Calculated properties

| Crystal | Space group | Functional | Formation energy per sulfur atom in the random phase approximation [eV] |
|---|---|---|---|
| InAlSi2S6 | I4/mcm | derived from the RPA on formation and cohesion (on r²SCAN's orbitals) | -1.46 |
| TaNbW2S8 | Pmm2 | derived from the RPA on formation and cohesion (on r²SCAN's orbitals) | -1.50 |